Calculated properties

Pd6CuNiZn4 (I4/mmm) was studied in PBEsol+SOC (remark: doubtful: it includes the strain energy of another functional's geometry), where its energy of mixing from Pd3CuZn2 and Pd3NiZn2 in the P4/mmm structure equals -1.546 meV/atom.